Calculated properties

Formula	Case	Method	Average bond distance r(Te–Cl) [Å]	Number of hydrogen bonds accepted from the solute by outer-shell water molecules	no. of H-bonds accepted from outer H₂O
[TeCl6]2− in water	octahedral, singlet	B3LYP-D4/C-PCM with 12 explicit outer waters	2.603	0.00	7